Calculated properties

gaseous ScCl3(NHMe2), name: trichloro(dimethylamine)scandium
functional: G0W0@ωB97X-D3(BJ)//ωB97X-D3(BJ)
remark: not checked against measurements
binding energy of occupied level 13 counted down from the HOMO, degenerate levels counted once: 23.7 eV
binding energy of occupied level 14 counted down from the HOMO, degenerate levels counted once: 24.4 eV
binding energy of occupied level 15 counted down from the HOMO, degenerate levels counted once: 30.2 eV
binding energy of occupied level 16 counted down from the HOMO, degenerate levels counted once: 39.6 eV

gaseous NiPr, name: isopropylnitrene
functional: G0W0@ωB97X-D3(BJ)//ωB97X-D3(BJ)
remark: not checked against measurements
binding energy of occupied level 13 counted down from the HOMO, degenerate levels counted once: 19.2 eV
binding energy of occupied level 14 counted down from the HOMO, degenerate levels counted once: 22.7 eV
binding energy of occupied level 15 counted down from the HOMO, degenerate levels counted once: 23.0 eV
binding energy of occupied level 16 counted down from the HOMO, degenerate levels counted once: 23.9 eV
binding energy of occupied level 17 counted down from the HOMO, degenerate levels counted once: 26.8 eV
binding energy of occupied level 18 counted down from the HOMO, degenerate levels counted once: 28.1 eV

gaseous SiF2(OH), name: difluoro(hydroxo)silicon
functional: G0W0@ωB97X-D3(BJ)//ωB97X-D3(BJ)
remark: not checked against measurements
binding energy of occupied level 13 counted down from the HOMO, degenerate levels counted once: 37.6 eV
binding energy of occupied level 14 counted down from the HOMO, degenerate levels counted once: 38.1 eV

gaseous AsCl2(NHtBu), name: (tert-butylamino)dichloroarsine
functional: G0W0@ωB97X-D3(BJ)//ωB97X-D3(BJ)
binding energy of occupied level 13 counted down from the HOMO, degenerate levels counted once: 14.9 eV
binding energy of occupied level 14 counted down from the HOMO, degenerate levels counted once: 15.8 eV
binding energy of occupied level 15 counted down from the HOMO, degenerate levels counted once: 16.7 eV
binding energy of occupied level 16 counted down from the HOMO, degenerate levels counted once: 18.7 eV
binding energy of occupied level 17 counted down from the HOMO, degenerate levels counted once: 19.8 eV